compound; symmetry; case; functional; remark; result
LiIrPd3Zn3; R-3m; -; r2SCAN; -; "shear modulus 68 GPa; Young's modulus 179 GPa"
Hf2Fe3Si; P6_3/mmc; -; PBEsol; -; "largest atomic moment 1.49 μB; magnetisation 0.55 T; size of the spin polarisation at Fermi level 1 %; lead of parallel spins over the best other order 4 meV per magnetic atom"
Ta2NiRh2Ir3(113) slab; P-4m2; no spin; r2SCAN; -; surface energy 3.01 J/m2
Ni6GaTe2; Cmmm; -; r2SCAN; -; theoretical band gap 0.00 eV
RbLa2InGeTe2; P63/mmc; -; r2SCAN+rVV10; -; "density 5.57 g/cm³; energy above competing phases 128 meV/atom; cohesive energy 4.20 eV/atom; states at Fermi level 0.42 per eV per atom"
Mg6GaO8; Fm-3m; -; r2SCAN; -; "largest atomic moment 0.16 μB; magnetisation 0.08 T; size of the spin polarisation at Fermi level 100 %"
C3H3O3N3; C2/c; -; r2SCAN+rVV10; -; formation energy -0.71 eV/atom
ZrTaC(100) slab; F-43m; -; r2SCAN; -; surface energy 2.00 J/m2
Ni9Cu3Ge4P2(10-12) slab; P-62m; no spin; r2SCAN; -; surface energy 1.09 J/m2
Ce3SbN; P63/mmc; -; r2SCAN; -; "shear modulus 35 GPa; Young's modulus 86 GPa"
ordered Ba0.5Sr0.5O2; C2/m; -; r2SCAN+rVV10; -; net magnetic moment 0.00 μB/atom
Sc2Ge3Br12; Pm; -; r2SCAN+rVV10; -; "shear modulus 9 GPa; Young's modulus 24 GPa"
NaSrPd4Si4; P4mm; (001) surface; RPA, on RPBE's structures; -; "adsorption energy of H in the RPA 0.03 eV; adsorption energy of CO in the RPA -0.49 eV; adsorption energy of H less that of CO in the RPA 0.52 eV"
LaY2N3; P4/nmm; -; r2SCAN; -; theoretical least direct gap 0.54 eV
Ta2WCu; P4/nmm; -; r2SCAN; -; volume 15.9 Å³/atom
Ti7Pd11In2; Imm2; -; r2SCAN; -; "density 9.09 g/cm³; energy above competing phases 9 meV/atom; cohesive energy 4.74 eV/atom; states at Fermi level 0.74 per eV per atom"
Re3RuO; P-3m1; (0001) surface; r2SCAN; -; work function 6.83 eV
Ba4Sr12LaSbS16; P-1; -; r2SCAN+rVV10; -; formation energy -2.39 eV/atom
Sc2S3; P-1; -; r2SCAN; -; bulk modulus 71 GPa
NdAlO3; I4/mcm; (100) surface; r2SCAN; 4f levels left out; ionization energy 6.64 eV
Sr5In; P21/c; -; r2SCAN; -; volume 49.5 Å³/atom
Pd4Sb; P-1; -; r2SCAN; -; bulk modulus 147 GPa
Co31Pt9Cu6Ge2; P3m1; -; r2SCAN; the magnetic order is undecided; "largest atomic moment 2.06 μB; magnetisation 1.25 T; size of the spin polarisation at Fermi level 47 %; lead of parallel spins over the best other order 1 meV per magnetic atom"
Ca9Mg4Sb9; Pbam; -; r2SCAN; -; volume 29.8 Å³/atom
Mo2Pd; C2/m; -; r2SCAN; -; theoretical band gap 0.00 eV
BaCaZnGa2GeO8; Pc; -; r2SCAN; -; formation energy -2.35 eV/atom
PrBi8Fe7(BO3)16; P1; -; r2SCAN+U; "4f moments left out; the magnetic order is undecided"; net magnetic moment 0.06 μB/atom
Zn2As2O7; C2/c; -; r2SCAN; -; bulk modulus 71 GPa
YCu2ScS4; P21/m; -; r2SCAN; -; volume 19.4 Å³/atom
Ca4Hf3Ta2N10; C2/m; (10-1) surface; r2SCAN; -; ionization energy 3.64 eV
Th5Pt2In4; Pbam; -; r2SCAN; -; volume 26.7 Å³/atom
LiCa6LaTi8O24; Pm; -; r2SCAN; -; bulk modulus 160 GPa